Relaxed structures from a DFT study of ZrCl4 adsorbed on Al-terminated D023-ZrAl3(110)

They can include metastable forms and reference structures, such as a clean host or a free molecule. Learned potentials proposed many of the starting structures, and made any amorphous part.

A slab (Al66Cl4Zr19), relaxed in rev-vdW-DF2 with the first 48 atoms held:
89
Lattice="12.1265 0 0 -0.2084 12.1247 0 0 0 25" pbc="T T F"
Al 6.063 0 6
Al 0.993 1.01 6
Al 8.05 2.021 6
Al 2.979 3.031 6
Al 10.036 4.042 6
Al 4.966 5.052 6
Al -0.104 6.062 6
Al 6.952 7.073 6
Al 1.882 8.083 6
Al 8.938 9.094 6
Al 3.869 10.104 6
Al 10.925 11.114 6
Al 3.529 0.505 7.417
Zr 10.662 1.439 7.417
Zr 5.437 2.602 7.417
Al 0.444 3.537 7.417
Al 7.502 4.546 7.417
Zr 2.508 5.481 7.417
Zr 9.41 6.644 7.417
Al 4.416 7.579 7.417
Al 11.474 8.588 7.417
Zr 6.481 9.523 7.417
Zr 1.256 10.685 7.417
Al 8.389 11.62 7.417
Al 6.063 0 8.834
Al 0.993 1.01 8.834
Al 8.05 2.021 8.834
Al 2.979 3.031 8.834
Al 10.036 4.042 8.834
Al 4.966 5.052 8.834
Al -0.104 6.062 8.834
Al 6.952 7.073 8.834
Al 1.882 8.083 8.834
Al 8.938 9.094 8.834
Al 3.869 10.104 8.834
Al 10.925 11.114 8.834
Zr 3.451 0.581 10.25
Al 10.584 1.516 10.25
Al 5.515 2.525 10.25
Zr 0.522 3.46 10.25
Zr 7.423 4.623 10.25
Al 2.43 5.558 10.25
Al 9.488 6.567 10.25
Zr 4.495 7.502 10.25
Zr 11.396 8.665 10.25
Al 6.403 9.599 10.25
Al 1.334 10.608 10.25
Zr 8.467 11.543 10.25
Al 6.069 0.003 11.597
Al 8.048 2.017 11.597
Al 10.032 4.049 11.56
Al -0.1 6.067 11.58
Al 1.88 8.08 11.58
Al 3.862 10.109 11.56
Al 0.987 1.007 11.68
Al 2.973 3.014 11.708
Al 4.983 5.059 11.708
Al 6.955 7.079 11.68
Al 8.952 9.118 11.72
Al 10.9 11.1 11.72
Zr 10.639 1.464 13.034
Zr 2.504 5.485 13.042
Zr 9.431 6.647 13.035
Zr 6.455 9.545 13.034
Zr 1.252 10.663 13.035
Zr 5.456 2.583 13.132
Al 3.444 0.555 13.363
Al 0.517 3.47 13.406
Al 7.448 4.63 13.364
Al 4.484 7.506 13.406
Al 11.398 8.662 13.426
Al 8.405 11.605 13.415
Al 10.075 4.077 14.195
Al -0.088 6.068 14.232
Al 1.876 8.066 14.232
Al 3.833 10.064 14.195
Al 8.118 2.071 14.343
Al 5.805 12.055 14.342
Al 0.952 0.983 14.452
Al 6.979 7.114 14.452
Al 8.933 9.133 14.542
Al 10.885 11.119 14.542
Al 2.956 3.061 14.576
Al 4.935 5.075 14.576
Zr 5.592 2.45 16.153
Cl 5.667 0.01 16.749
Cl 8.033 2.416 16.749
Cl 3.167 2.466 16.892
Cl 5.534 4.874 16.893

A slab (Al66Cl4Zr19), relaxed in rev-vdW-DF2 with the first 48 atoms held:
89
Lattice="12.1265 0 0 -0.2084 12.1247 0 0 0 25" pbc="T T F"
Al 6.063 0 6
Al 0.993 1.01 6
Al 8.05 2.021 6
Al 2.979 3.031 6
Al 10.036 4.042 6
Al 4.966 5.052 6
Al -0.104 6.062 6
Al 6.952 7.073 6
Al 1.882 8.083 6
Al 8.938 9.094 6
Al 3.869 10.104 6
Al 10.925 11.114 6
Al 3.529 0.505 7.417
Zr 10.662 1.439 7.417
Zr 5.437 2.602 7.417
Al 0.444 3.537 7.417
Al 7.502 4.546 7.417
Zr 2.508 5.481 7.417
Zr 9.41 6.644 7.417
Al 4.416 7.579 7.417
Al 11.474 8.588 7.417
Zr 6.481 9.523 7.417
Zr 1.256 10.685 7.417
Al 8.389 11.62 7.417
Al 6.063 0 8.834
Al 0.993 1.01 8.834
Al 8.05 2.021 8.834
Al 2.979 3.031 8.834
Al 10.036 4.042 8.834
Al 4.966 5.052 8.834
Al -0.104 6.062 8.834
Al 6.952 7.073 8.834
Al 1.882 8.083 8.834
Al 8.938 9.094 8.834
Al 3.869 10.104 8.834
Al 10.925 11.114 8.834
Zr 3.451 0.581 10.25
Al 10.584 1.516 10.25
Al 5.515 2.525 10.25
Zr 0.522 3.46 10.25
Zr 7.423 4.623 10.25
Al 2.43 5.558 10.25
Al 9.488 6.567 10.25
Zr 4.495 7.502 10.25
Zr 11.396 8.665 10.25
Al 6.403 9.599 10.25
Al 1.334 10.608 10.25
Zr 8.467 11.543 10.25
Al 6.072 0.006 11.61
Al 8.054 2.031 11.557
Al 10.04 4.043 11.585
Al -0.103 6.06 11.585
Al 1.874 8.081 11.557
Al 3.864 10.097 11.609
Al 1.002 1.012 11.7
Al 2.977 3.022 11.7
Al 4.983 5.057 11.704
Al 6.939 7.063 11.717
Al 8.948 9.107 11.717
Al 10.92 11.097 11.704
Zr 5.452 2.594 13.042
Zr 9.425 6.628 13.039
Zr 6.466 9.537 13.039
Zr 1.263 10.669 13.042
Zr 10.686 1.429 13.056
Zr 2.518 5.456 13.056
Al 3.528 0.505 13.219
Al 7.445 4.61 13.408
Al 4.48 7.514 13.406
Al 11.408 8.642 13.408
Al 8.454 11.557 13.406
Al 0.54 3.442 13.457
Al 8.084 2.04 14.189
Al 10.055 4.036 14.236
Al -0.1 6.042 14.236
Al 1.862 8.046 14.189
Al 3.884 10.043 14.349
Al 5.915 12.109 14.349
Al 5 5.079 14.511
Al 6.953 7.076 14.527
Al 8.934 9.091 14.527
Al 10.896 11.078 14.511
Al 0.95 0.97 14.636
Al 3.018 3.073 14.635
Zr 3.505 0.525 16.072
Cl 5.975 0.457 16.708
Cl 3.408 10.181 16.708
Cl 1.152 0.506 17.007
Cl 3.484 2.878 17.007
